Relaxed structures from a DFT study of interstitial B in Ge4SeS3 (P-1)

They can include metastable forms and reference structures, such as a clean host or a free molecule. Learned potentials proposed many of the starting structures, and made any amorphous part.

A periodic cell (BGe72S54Se18, charge +1), relaxed in r2SCAN+rVV10:
145
Lattice="6.8548 8.5378 -10.6638 6.9353 8.5062 10.6651 10.3842 -8.4173 -10.6642" pbc="T T T"
Ge 14.522 1.171 -17.385
Ge 14.332 -0.936 -14.636
Ge 16.5 1.844 -14.596
Ge 13.072 4.731 -14.613
Ge 18.848 4.755 -14.604
Se 13.219 2.209 -14.395
S 16.699 -0.559 -14.295
S 15.436 5.113 -14.309
S 21.216 5.09 -14.285
S 11.549 -3.449 -12.261
S 13.812 -0.616 -12.276
S 12.567 5.037 -12.259
S 10.287 2.167 -12.243
S 16.075 2.263 -12.234
S 18.342 5.095 -12.242
Ge 11.441 -1.034 -11.994
Ge 10.18 4.613 -11.965
Ge 15.957 4.685 -11.954
Ge 13.716 1.799 -11.91
Ge 12.519 7.465 -11.891
Ge 18.291 7.512 -11.893
Ge 10.469 -7.364 -9.419
Ge 9.457 -1.705 -9.43
Ge 11.658 1.105 -9.368
Ge 8.162 3.918 -9.422
Ge 13.903 3.981 -9.445
Ge 19.647 4.04 -9.417
Ge 10.474 6.744 -9.354
Ge 16.225 6.822 -9.391
Ge 21.98 6.844 -9.375
Ge 12.785 -4.544 -9.343
Ge 15.131 -1.724 -9.333
Ge 17.39 1.142 -9.317
S 10.393 -4.953 -9.063
S 12.655 -2.148 -9.059
S 9.254 0.688 -9.086
S 15.018 0.708 -9.054
S 11.531 3.525 -9.105
S 17.286 3.582 -9.097
S 8.082 6.319 -9.065
S 13.842 6.401 -9.084
S 19.602 6.458 -9.064
S 10.345 9.157 -9.084
S 16.096 9.247 -9.11
S 21.883 9.261 -9.092
S 7.521 -4.966 -7.04
S 6.337 0.682 -6.972
S 12.14 0.674 -7.012
Se 14.387 3.571 -6.957
S 5.207 6.331 -7.006
S 11.002 6.322 -6.997
S 16.751 6.402 -7.028
Se 18.958 9.304 -6.953
Se 9.737 -2.099 -6.946
S 17.818 0.768 -6.935
Se 8.63 3.53 -6.938
Se 20.13 3.673 -6.905
Se 7.426 9.182 -6.935
Se 13.202 9.225 -6.9
Se 15.376 -2.069 -6.807
Ge 9.894 -4.621 -6.708
Ge 12.286 -1.746 -6.715
Ge 8.772 1.018 -6.729
Ge 14.509 1.041 -6.697
Ge 5.317 3.949 -6.663
Ge 11.154 3.916 -6.736
Ge 16.897 3.986 -6.736
Ge 7.578 6.669 -6.702
Ge 13.372 6.698 -6.719
Ge 19.111 6.782 -6.7
Ge 9.935 9.553 -6.713
Ge 15.714 9.674 -6.745
Ge 6.455 -1.714 -6.635
Ge 15.579 7.458 -4.176
Ge 13.18 4.59 -4.09
Ge 16.613 1.863 -3.972
Ge 18.88 4.653 -3.962
Ge 17.657 10.304 -3.953
Ge 8.435 -1.016 -3.911
Ge 14.231 -1.038 -3.922
Ge 5.06 1.853 -3.929
Ge 10.835 1.894 -3.941
Ge 7.309 4.631 -3.92
Ge 14.228 13.191 -3.943
Se 15.696 4.934 -3.837
Ge 9.822 7.518 -3.81
Ge 11.928 10.184 -3.813
Se 5.176 -0.683 -3.716
Se 10.944 -0.63 -3.715
S 13.214 2.215 -3.662
S 18.987 2.243 -3.66
Se 4.08 4.953 -3.731
Se 9.844 5.007 -3.718
S 17.885 7.897 -3.696
Se 8.613 10.65 -3.714
Se 14.401 10.655 -3.715
S 16.599 13.55 -3.654
S 7.441 2.225 -3.644
S 12.212 7.798 -3.36
B 13.141 7.123 -1.796
S 14.975 7.688 -1.815
S 12.877 5.192 -1.713
S 2.284 -0.68 -1.555
S 8.04 -0.606 -1.558
S 13.816 -0.608 -1.55
S 4.575 2.154 -1.574
S 16.133 2.193 -1.608
S 10.368 2.26 -1.575
S 6.907 5.028 -1.552
S 13.75 13.487 -1.572
S 9.185 7.864 -1.505
S 11.461 10.687 -1.495
Ge 2.182 1.747 -1.289
Ge 7.953 1.833 -1.28
Ge 13.748 1.81 -1.307
Ge 16.101 4.624 -1.308
Ge 10.385 4.689 -1.252
Ge 6.779 7.448 -1.271
Ge 14.872 10.16 -1.273
Ge 11.36 13.121 -1.269
Ge 4.519 4.578 -1.229
Ge 9.077 10.297 -1.227
Ge 13.705 15.913 -1.214
Ge 12.502 7.539 0.167
Ge 11.607 1.14 1.215
Ge 10.273 6.872 1.227
Ge 5.852 1.084 1.279
Ge 13.956 3.839 1.262
Ge 8.059 4.057 1.308
Ge 12.564 9.674 1.508
S 5.731 3.489 1.639
S 11.581 3.576 1.554
S 7.637 6.404 1.649
S 13.961 6.353 1.598
S 12.684 12.032 1.591
S 10.249 9.295 1.699
S 8.689 3.549 3.635
S 2.889 3.417 3.679
Se 10.919 6.433 3.68
Ge 11.05 3.904 3.932
Ge 5.234 3.813 4.012
Ge 7.531 6.742 3.988
Ge 9.775 9.568 4.102
Ge 9.593 7.423 6.743
Se 6.36 7.751 6.966

A periodic cell (BGe32S24Se8, atomic moments summing to 0.6 μB), relaxed in r2SCAN+rVV10:
65
Lattice="2.3529 -11.3034 -0.0003 -11.5463 -0.0593 -0.0006 -3.515 2.8268 -10.6645" pbc="T T T"
B -2.378 -4.083 -9.967
Ge -6.964 -7.244 -9.459
Ge -2.403 -2.004 -9.465
Ge -1.02 -7.634 -9.389
Ge -4.39 -4.516 -9.401
Ge -8.032 -1.769 -9.413
Ge -11.653 1.015 -9.399
Ge -5.729 1.012 -9.358
Ge -10.004 -4.729 -9.312
S -9.265 -7.882 -9.092
S -3.418 -7.875 -9.111
S -7.365 -4.903 -9.098
S -10.373 -2.315 -9.12
S -4.786 -2.133 -9.113
S -8.133 0.661 -9.116
S -14.008 0.879 -9.099
S -12.689 -5.117 -9.012
S -3.996 -4.979 -7.056
S -10.992 0.57 -7.056
Se -6.379 -7.757 -6.99
Se -1.816 -2.156 -7.001
S -5.225 0.653 -7.002
S -9.892 -5.063 -6.887
Se -7.606 -2.121 -6.902
Se -0.62 -7.724 -6.85
Ge -3.861 -7.383 -6.768
Ge -10.84 -1.834 -6.783
Ge -8.614 0.996 -6.772
Ge -2.827 1.022 -6.753
Ge -9.649 -7.47 -6.716
Ge -7.494 -4.667 -6.722
Ge -5.08 -1.755 -6.737
Ge -1.655 -4.655 -6.626
Ge -9.811 -9.675 -4.154
Ge -7.58 -6.88 -4.119
Ge -4.143 -9.533 -4.014
Ge -5.343 -3.863 -3.963
Ge -8.882 -1.166 -3.966
Ge -3.114 -1.105 -3.963
Ge -1.905 -6.771 -3.899
Ge -11.096 -3.925 -3.879
S -7.447 -9.28 -3.754
Se -5.111 -6.394 -3.753
Se -12.127 -0.866 -3.757
S -1.768 -9.17 -3.678
Se -6.37 -0.749 -3.741
S -8.73 -3.567 -3.626
S -2.983 -3.497 -3.646
Se -10.93 -6.463 -3.504
S 1.269 -9.352 -1.726
S -7.912 -6.461 -1.685
S -4.599 -9.193 -1.625
S -2.301 -6.332 -1.552
S -5.827 -3.531 -1.579
S -9.254 -0.743 -1.591
S -3.508 -0.667 -1.588
S -0.036 -3.542 -1.533
Ge -6.992 -9.613 -1.343
Ge -1.216 -9.566 -1.32
Ge -10.067 -7.164 -1.328
Ge -8.193 -3.984 -1.261
Ge -2.437 -3.899 -1.269
Ge -4.661 -6.776 -1.243
Ge -11.622 -1.183 -1.215
Ge -5.893 -1.1 -1.228

A periodic cell (BGe32S24Se8, atomic moments summing to 0.5 μB), relaxed in r2SCAN+rVV10 with forces of up to 0.22 eV/Å left:
65
Lattice="2.3529 -11.3034 -0.0003 -11.5463 -0.0593 -0.0006 -3.515 2.8268 -10.6645" pbc="T T T"
Ge -4.545 -4.586 -9.525
Ge -12.549 -7.54 -9.439
Ge -6.86 -7.441 -9.43
Ge -10.247 -4.687 -9.376
Ge -8.049 -1.795 -9.381
Ge -2.262 -1.744 -9.394
Ge -11.465 1.006 -9.384
Ge -5.688 0.982 -9.367
S -3.401 -7.909 -9.164
S -12.628 -5.11 -9.23
S -9.232 -7.885 -9.098
S -6.932 -5.018 -9.112
S -10.418 -2.256 -9.068
S -4.644 -2.17 -9.109
S -13.863 0.618 -9.078
S -8.089 0.628 -9.066
S -3.972 -4.998 -7.23
S -9.743 -5.093 -6.985
S -10.937 0.594 -7.015
S -5.16 0.627 -7.005
Se -6.368 -7.774 -6.922
Se -0.583 -7.765 -6.913
Se -7.543 -2.162 -6.895
Se -1.804 -2.099 -6.881
Ge -3.827 -7.362 -6.802
Ge -1.587 -4.658 -6.813
Ge -9.585 -7.488 -6.695
Ge -7.372 -4.7 -6.714
Ge -10.815 -1.809 -6.704
Ge -5.022 -1.785 -6.72
Ge -8.571 0.993 -6.697
Ge -2.789 1.003 -6.705
Ge -2.604 -6.038 -4.721
Ge -9.88 -9.571 -3.981
Ge -7.725 -6.814 -3.999
Ge -3.018 -1.188 -4.012
Ge -8.858 -1.143 -3.967
Ge -4.083 -9.408 -3.913
Ge -11.192 -3.966 -3.907
Ge -5.41 -3.858 -3.902
S -7.499 -9.201 -3.682
Se -5.136 -6.377 -3.686
S -8.776 -3.582 -3.658
Se -12.076 -0.834 -3.743
Se -6.317 -0.674 -3.744
S -2.967 -3.654 -3.583
S -1.679 -8.921 -3.488
Se -11.128 -6.533 -3.548
B -1.558 -7.032 -3.198
S -4.606 -9.197 -1.561
S 1.259 -9.248 -1.584
S -8.046 -6.377 -1.621
S -5.863 -3.51 -1.576
S -3.431 -0.778 -1.62
S -9.235 -0.728 -1.586
S -2.209 -6.444 -1.488
S -0.028 -3.526 -1.54
Ge -7.005 -9.606 -1.307
Ge -8.257 -3.964 -1.308
Ge -5.837 -1.093 -1.262
Ge -1.106 -9.674 -1.192
Ge -2.374 -3.998 -1.17
Ge -11.62 -1.152 -1.23
Ge -10.349 -6.906 -1.085
Ge -4.633 -6.808 -1.147

A periodic cell (BGe32S24Se8, charge +2, atomic moments summing to 0.6 μB), relaxed in r2SCAN+rVV10 with forces of up to 0.34 eV/Å left:
65
Lattice="2.3529 -11.3034 -0.0003 -11.5463 -0.0593 -0.0006 -3.515 2.8268 -10.6645" pbc="T T T"
Ge -8.015 -1.82 -9.379
Ge -6.934 -7.515 -9.331
Ge -1.155 -7.36 -9.335
Ge -10.34 -4.626 -9.32
Ge -4.509 -4.627 -9.302
Ge -2.222 -1.647 -9.348
Ge -5.739 1.069 -9.317
S -6.932 -5.084 -9.051
S -10.409 -2.187 -9.112
S -4.596 -2.163 -9.068
S -8.137 0.606 -9.092
S -3.543 -7.824 -9.019
S -12.73 -4.984 -9.019
S -9.441 -7.989 -8.915
S -13.848 0.81 -8.842
B -12.045 1.405 -8.785
S -11.13 0.713 -7.228
S -9.807 -4.987 -6.963
S -5.271 0.644 -6.955
Se -6.422 -7.829 -6.863
S -4.007 -5.023 -6.934
Se -7.505 -2.192 -6.896
Se -1.772 -2.073 -6.889
Se -0.728 -7.667 -6.8
Ge -10.843 -1.671 -6.793
Ge -8.742 0.969 -6.776
Ge -7.406 -4.719 -6.692
Ge -5 -1.764 -6.708
Ge -3.889 -7.444 -6.642
Ge -1.623 -4.615 -6.644
Ge -9.767 -7.36 -6.528
Ge -2.958 1.119 -6.469
Ge -5.118 -3.985 -4.138
Ge -8.758 -1.177 -4.052
Ge -3.009 -1.136 -3.954
Ge -9.945 -9.486 -3.865
Ge -4.157 -9.537 -3.894
Ge -7.648 -6.805 -3.941
Ge -1.941 -6.745 -3.884
Ge -11.095 -3.862 -3.918
Se -5.131 -6.483 -3.691
Se -10.968 -6.367 -3.67
S -8.636 -3.565 -3.659
S -2.788 -3.554 -3.666
Se -6.286 -0.793 -3.703
Se -12.074 -0.707 -3.702
S -7.556 -9.188 -3.564
S -1.791 -9.161 -3.585
S -5.609 -3.659 -1.719
S -9.274 -0.702 -1.574
S -4.621 -9.242 -1.513
S 1.113 -9.077 -1.5
S -2.268 -6.358 -1.503
S -8.058 -6.337 -1.515
Ge -7.941 -4.002 -1.482
S 0.014 -3.453 -1.545
S -3.32 -0.711 -1.538
Ge -2.375 -3.934 -1.264
Ge -5.688 -1.29 -1.34
Ge -1.256 -9.57 -1.229
Ge -7.001 -9.522 -1.213
Ge -4.638 -6.808 -1.156
Ge 1.045 -6.661 -1.173
Ge -0.19 -1.07 -1.206
Ge -7.875 -1.892 -0.096

A periodic cell (BGe32S24Se8, charge +1), relaxed in r2SCAN+rVV10 with forces of up to 0.17 eV/Å left:
65
Lattice="2.3529 -11.3034 -0.0003 -11.5463 -0.0593 -0.0006 -3.515 2.8268 -10.6645" pbc="T T T"
Ge -6.983 -7.521 -9.367
Ge -8.027 -1.824 -9.404
Ge -2.274 -1.611 -9.372
Ge -1.151 -7.401 -9.33
Ge -10.341 -4.645 -9.325
Ge -4.529 -4.629 -9.332
Ge -5.742 1.041 -9.297
S -6.953 -5.084 -9.063
S -10.41 -2.208 -9.136
S -4.623 -2.175 -9.062
S -8.14 0.608 -9.099
S -3.546 -7.851 -9.018
S -12.729 -5.013 -9.035
S -9.499 -8.001 -8.904
S -13.93 0.805 -8.822
B -12.106 1.375 -8.826
S -11.173 0.698 -7.257
S -9.808 -5.002 -6.965
S -4.021 -5.022 -6.968
Se -6.457 -7.827 -6.883
Se -7.533 -2.205 -6.907
Se -1.797 -2.098 -6.919
S -5.306 0.633 -6.931
Se -0.755 -7.681 -6.78
Ge -10.871 -1.678 -6.814
Ge -8.789 0.97 -6.789
Ge -7.408 -4.721 -6.699
Ge -1.636 -4.63 -6.665
Ge -5.041 -1.78 -6.684
Ge -3.921 -7.436 -6.646
Ge -9.784 -7.379 -6.528
Ge -2.985 1.096 -6.456
Ge -5.162 -3.921 -4.045
Ge -8.728 -1.129 -3.973
Ge -4.092 -9.592 -3.889
Ge -9.882 -9.483 -3.906
Ge -7.643 -6.774 -3.925
Ge -1.924 -6.79 -3.866
Ge -11.091 -3.829 -3.89
Ge -2.942 -1.111 -3.946
Se -11.965 -0.7 -3.823
Se -5.14 -6.44 -3.697
Se -10.965 -6.346 -3.655
S -2.803 -3.558 -3.685
S -7.503 -9.161 -3.575
S -1.731 -9.202 -3.559
S -8.641 -3.54 -3.639
Se -6.238 -0.802 -3.648
S -5.602 -3.62 -1.64
S -3.005 -0.775 -1.571
S -9.276 -0.684 -1.587
S -4.593 -9.222 -1.512
S 1.187 -9.067 -1.522
S -2.283 -6.354 -1.507
S -8.07 -6.33 -1.507
Ge -7.924 -3.983 -1.464
S -0.041 -3.402 -1.541
Ge -2.416 -3.91 -1.291
Ge -0.329 -0.987 -1.275
Ge -1.135 -9.712 -1.22
Ge -6.964 -9.531 -1.215
Ge -4.645 -6.793 -1.173
Ge 1.057 -6.671 -1.165
Ge -5.656 -1.198 -1.158
Ge -7.891 -1.86 -0.112

A periodic cell (BGe72S54Se18, charge +1), relaxed in r2SCAN+rVV10:
145
Lattice="6.8548 8.5378 -10.6638 6.9353 8.5062 10.6651 10.3842 -8.4173 -10.6642" pbc="T T T"
Ge 14.557 1.217 -17.404
Ge 13.168 4.784 -14.672
Ge 14.275 -0.864 -14.629
Ge 16.497 1.927 -14.608
Ge 18.894 4.802 -14.615
Se 13.407 2.25 -14.515
Se 14.401 -3.397 -14.372
S 16.643 -0.494 -14.312
S 21.266 5.145 -14.282
S 15.513 5.179 -14.339
S 13.764 -0.531 -12.272
S 10.766 2.191 -12.309
S 16.13 2.329 -12.263
S 12.671 5.106 -12.297
S 18.393 5.133 -12.26
S 11.499 -3.404 -12.232
Ge 11.393 -0.964 -12.012
Ge 13.65 1.902 -11.99
Ge 10.343 4.538 -11.968
Ge 16.001 4.724 -11.979
Ge 12.547 7.511 -11.94
Ge 18.318 7.543 -11.907
Ge 10.497 -7.33 -9.433
Ge 12.83 -4.504 -9.366
Ge 9.324 -1.701 -9.431
Ge 15.068 -1.62 -9.417
Ge 11.617 1.15 -9.389
Ge 8.017 3.905 -9.408
Ge 13.88 4.021 -9.43
Ge 19.62 4.061 -9.355
Ge 10.445 6.765 -9.379
Ge 16.219 6.851 -9.372
Ge 21.975 6.874 -9.351
Ge 17.341 1.215 -9.332
S 9.213 0.732 -9.153
S 10.444 -4.914 -9.082
S 12.709 -2.083 -9.092
S 11.492 3.571 -9.106
S 17.235 3.631 -9.065
S 8.031 6.335 -9.083
S 13.825 6.445 -9.086
S 19.59 6.492 -9.052
S 10.359 9.204 -9.098
S 16.118 9.278 -9.105
S 21.906 9.293 -9.11
S 14.971 0.796 -9.05
S 6.187 0.796 -7.3
S 7.57 -4.912 -7.038
S 12.084 0.741 -7.03
S 17.833 0.791 -6.964
S 5.188 6.38 -6.997
S 10.96 6.372 -7.015
S 16.733 6.445 -7.001
Se 18.979 9.352 -6.96
Se 9.787 -2.053 -6.945
Se 15.563 -2.027 -6.931
Se 8.553 3.589 -6.939
Se 14.32 3.646 -6.929
Se 7.454 9.229 -6.944
Se 13.221 9.282 -6.938
Ge 6.471 -1.591 -6.848
Ge 8.577 1.079 -6.847
Se 20.027 3.748 -6.827
Ge 9.937 -4.575 -6.721
Ge 12.284 -1.662 -6.73
Ge 14.451 1.118 -6.69
Ge 11.089 3.967 -6.737
Ge 16.84 4.035 -6.699
Ge 7.567 6.705 -6.717
Ge 13.34 6.746 -6.73
Ge 19.107 6.822 -6.688
Ge 9.963 9.614 -6.743
Ge 15.741 9.678 -6.74
Ge 5.222 4.004 -6.572
Ge 15.56 7.533 -4.102
Ge 10.822 1.93 -3.957
Ge 16.608 1.901 -3.961
Ge 13.083 4.647 -4.001
Ge 11.943 10.312 -4.026
Ge 17.805 10.359 -3.983
Ge 8.464 -0.957 -3.946
Ge 14.266 -0.991 -3.94
Ge 5.03 1.897 -3.939
Ge 7.243 4.679 -3.925
Ge 18.824 4.695 -3.929
Ge 9.627 7.58 -3.93
Ge 14.286 13.197 -3.925
Se 5.198 -0.63 -3.761
Se 15.589 5.011 -3.756
Se 10.973 -0.584 -3.725
S 7.398 2.274 -3.663
S 13.194 2.266 -3.653
Se 9.764 5.067 -3.722
S 12.063 7.915 -3.691
S 17.902 7.916 -3.728
Se 8.663 10.699 -3.708
Se 14.416 10.668 -3.678
S 18.969 2.28 -3.632
S 16.647 13.551 -3.63
S 15.087 7.806 -1.697
S 8.055 -0.559 -1.575
S 13.838 -0.576 -1.567
S 4.558 2.194 -1.575
S 16.119 2.227 -1.597
S 10.318 2.278 -1.595
S 6.867 5.071 -1.556
S 12.65 5.07 -1.589
S 9.145 7.908 -1.572
S 11.375 10.747 -1.593
S 2.304 -0.652 -1.549
Ge 12.773 7.427 -1.509
S 13.757 13.526 -1.546
Ge 2.175 1.773 -1.269
Ge 13.742 1.841 -1.283
Ge 7.926 1.853 -1.305
Ge 6.741 7.49 -1.292
Ge 11.381 13.261 -1.256
Ge 4.494 4.614 -1.219
Ge 16.075 4.646 -1.245
Ge 10.238 4.679 -1.239
Ge 15.061 10.228 -1.224
Ge 8.943 10.3 -1.225
Ge 13.728 15.962 -1.209
Ge 12.833 9.558 -0.164
Ge 5.879 1.131 1.237
Ge 11.633 1.192 1.221
Ge 8.219 3.984 1.305
Ge 13.976 3.981 1.275
Ge 10.465 6.94 1.282
S 13.874 6.415 1.499
S 5.832 3.56 1.599
S 11.586 3.615 1.579
S 8.113 6.431 1.584
S 12.461 11.908 1.716
S 10.362 9.412 1.82
B 12.195 9.977 1.799
S 2.965 3.485 3.652
S 8.735 3.551 3.659
Se 10.933 6.444 3.726
Ge 5.329 3.868 3.953
Ge 11.105 3.91 3.95
Ge 7.674 6.8 3.958
Ge 9.755 9.642 4.18
Ge 9.62 7.426 6.749
Se 6.382 7.795 6.957

A periodic cell (BGe32S24Se8, atomic moments summing to 0.6 μB), relaxed in r2SCAN+rVV10 with forces of up to 0.15 eV/Å left:
65
Lattice="2.3529 -11.3034 -0.0003 -11.5463 -0.0593 -0.0006 -3.515 2.8268 -10.6645" pbc="T T T"
Ge -7.027 -7.507 -9.39
Ge -4.527 -4.622 -9.352
Ge -8.015 -1.815 -9.446
Ge -13.79 -1.636 -9.397
Ge -1.117 -7.406 -9.321
Ge -10.322 -4.667 -9.318
Ge -5.73 1.049 -9.326
S -10.399 -2.23 -9.161
S -6.952 -5.071 -9.063
S -4.601 -2.163 -9.073
S -8.128 0.614 -9.121
S -3.52 -7.845 -9.024
S -12.713 -5.018 -9.019
S -9.489 -7.937 -8.837
S -13.893 0.849 -8.806
B -12.068 1.448 -8.839
S -11.134 0.716 -7.284
S -4.019 -5.009 -6.982
Se -6.445 -7.817 -6.913
S -9.801 -4.97 -6.945
Se -7.523 -2.185 -6.933
Se -1.792 -2.08 -6.927
S -5.283 0.64 -6.95
Se -0.748 -7.665 -6.755
Ge -10.86 -1.667 -6.845
Ge -8.755 0.977 -6.802
Ge -3.919 -7.425 -6.656
Ge -7.396 -4.698 -6.688
Ge -1.642 -4.612 -6.653
Ge -5.032 -1.77 -6.698
Ge -9.777 -7.342 -6.471
Ge -2.97 1.115 -6.448
Ge -5.218 -3.905 -3.977
Ge -4.144 -9.57 -3.87
Ge -9.906 -9.529 -3.949
Ge -7.636 -6.828 -3.902
Ge -11.03 -3.855 -3.891
Ge -8.784 -1.132 -3.948
Ge -2.987 -1.115 -3.917
Ge -1.88 -6.77 -3.835
Se -12.01 -0.742 -3.825
S -7.52 -9.242 -3.704
Se -5.104 -6.432 -3.732
S -2.844 -3.546 -3.668
Se -10.898 -6.37 -3.619
S -8.647 -3.517 -3.593
Se -6.285 -0.779 -3.638
S -1.774 -9.192 -3.545
S -5.65 -3.639 -1.596
S -3.077 -0.763 -1.552
S -9.313 -0.647 -1.6
S -4.691 -9.176 -1.515
S 1.173 -9.148 -1.547
S -7.878 -6.734 -1.505
S -2.274 -6.336 -1.495
S -0.022 -3.41 -1.541
Ge -7.115 -9.368 -1.289
Ge -8.051 -4.063 -1.315
Ge -2.402 -3.896 -1.286
Ge -0.271 -1 -1.278
Ge -1.158 -9.708 -1.215
Ge -4.663 -6.758 -1.215
Ge -5.714 -1.226 -1.169
Ge -10.274 -6.823 -1.144
Ge -7.965 -1.823 -0.149

A periodic cell (BGe72S54Se18, atomic moments summing to 0.6 μB), relaxed in r2SCAN+rVV10:
145
Lattice="6.8548 8.5378 -10.6638 6.9353 8.5062 10.6651 10.3842 -8.4173 -10.6642" pbc="T T T"
Se 17.831 0.846 -17.496
Ge 14.591 1.359 -17.395
Ge 16.761 3.957 -15.812
Ge 14.504 -0.985 -14.658
Ge 12.957 4.749 -14.684
Ge 16.564 1.717 -14.604
Ge 18.958 4.678 -14.644
Se 13.258 2.245 -14.442
S 15.351 5.217 -14.376
S 13.85 -0.575 -12.317
S 10.339 2.244 -12.272
S 16.099 2.318 -12.288
S 12.619 5.043 -12.305
S 18.332 5.081 -12.343
S 11.451 -3.389 -12.225
Ge 11.441 -0.962 -12.01
Ge 13.74 1.833 -11.955
Ge 10.212 4.661 -11.978
Ge 15.984 4.69 -11.95
Ge 18.278 7.51 -11.981
Ge 12.535 7.449 -11.91
Ge 9.21 -1.557 -9.607
Ge 15.083 -1.664 -9.42
Ge 11.647 1.149 -9.375
Ge 17.418 1.163 -9.355
Ge 8.137 4.028 -9.417
Ge 13.939 3.993 -9.4
Ge 19.702 4.05 -9.405
Ge 10.454 -7.208 -9.275
Ge 10.479 6.817 -9.334
Ge 16.273 6.813 -9.347
Ge 22.028 6.887 -9.347
Ge 12.706 -4.499 -9.213
S 12.698 -2.092 -9.087
S 9.242 0.818 -9.107
S 15.024 0.757 -9.06
S 11.567 3.564 -9.081
S 17.319 3.598 -9.092
S 19.644 6.478 -9.058
S 16.161 9.232 -9.088
S 21.905 9.323 -9.064
S 13.885 6.412 -9.05
S 8.089 6.452 -9.036
S 10.366 9.228 -9.034
S 10.294 -4.801 -8.739
S 7.556 -4.727 -7.215
B 9.387 -4.16 -7.158
Se 9.637 -2.08 -7.12
S 6.373 0.741 -7.04
S 12.125 0.681 -7.014
S 5.224 6.371 -6.989
S 11.015 6.367 -6.988
S 16.798 6.412 -6.999
Se 15.54 -2.029 -6.918
Se 8.62 3.619 -6.922
Se 14.401 3.595 -6.926
Se 20.165 3.663 -6.92
Se 13.243 9.253 -6.916
Se 19.028 9.359 -6.945
Ge 6.501 -1.67 -6.809
Ge 12.205 -1.731 -6.741
Ge 8.737 1.099 -6.734
Ge 14.506 1.055 -6.695
Ge 5.366 3.96 -6.711
Ge 11.137 3.965 -6.711
Ge 16.925 3.995 -6.72
Ge 7.597 6.721 -6.665
Ge 13.381 6.731 -6.688
Ge 19.172 6.809 -6.692
Ge 9.969 9.622 -6.663
Ge 15.749 9.651 -6.723
Ge 8.378 -0.806 -3.965
Ge 5.129 1.83 -3.972
Ge 10.817 1.911 -3.982
Ge 13.036 4.663 -3.976
Ge 15.446 7.595 -3.997
Ge 17.676 10.341 -3.98
Ge 14.291 -1.106 -3.94
Ge 16.584 1.935 -3.939
Ge 7.203 4.674 -3.859
Ge 18.816 4.705 -3.918
Ge 9.653 7.54 -3.932
Ge 11.884 10.336 -3.91
Ge 14.233 13.257 -3.914
Se 10.919 -0.627 -3.795
Se 15.548 5.066 -3.773
Se 5.205 -0.694 -3.739
Se 16.759 -0.576 -3.695
S 7.486 2.127 -3.652
S 13.194 2.26 -3.688
S 18.95 2.3 -3.661
Se 4.002 4.926 -3.688
Se 9.737 5.014 -3.727
S 6.504 7.393 -3.668
S 12.038 7.918 -3.679
S 17.82 7.938 -3.693
Se 8.711 10.572 -3.671
Se 14.395 10.734 -3.724
S 11.134 13.492 -3.61
S 16.636 13.598 -3.65
S 8.059 -0.669 -1.572
S 2.298 -0.63 -1.574
S 13.791 -0.599 -1.603
S 4.57 2.126 -1.599
S 10.35 2.188 -1.604
S 16.077 2.282 -1.58
S 12.614 5.08 -1.611
S 9.224 7.801 -1.551
S 14.935 7.914 -1.633
S 11.534 10.695 -1.526
S 13.876 13.563 -1.52
S 6.885 4.876 -1.45
Ge 2.174 1.787 -1.312
Ge 7.959 1.766 -1.305
Ge 13.69 1.839 -1.337
Ge 10.244 4.611 -1.258
Ge 15.998 4.708 -1.291
Ge 6.822 7.327 -1.309
Ge 12.527 7.518 -1.336
Ge 14.898 10.331 -1.259
Ge 11.468 13.141 -1.282
Ge 4.499 4.515 -1.194
Ge 9.166 10.223 -1.174
Ge 13.736 15.979 -1.207
Ge 13.861 4.096 1.088
Ge 11.666 1.166 1.224
Ge 10.435 6.822 1.22
Ge 5.876 1.121 1.272
Ge 8.167 3.936 1.301
Ge 12.79 9.673 1.27
S 13.766 6.513 1.449
S 11.538 3.589 1.561
S 8.063 6.362 1.583
S 10.403 9.248 1.597
S 12.695 12.099 1.577
S 5.781 3.526 1.661
S 8.722 3.515 3.657
Se 10.92 6.431 3.701
S 7.542 9.178 3.668
S 2.948 3.5 3.758
Ge 11.075 3.911 3.935
Ge 5.324 3.868 4.03
Ge 7.68 6.769 3.952
Ge 9.911 9.551 3.97
Ge 9.627 7.453 6.723
